Simulation summary

[OFR2] Zr6Mn2FeRh3 in Cmmm (remark: doubtful: it includes the strain energy of another functional's geometry): mixing enthalpy with respect to P4/mmm Zr₂MnRh and P4/mmm Zr₂FeRh = 11.10 meV atom⁻¹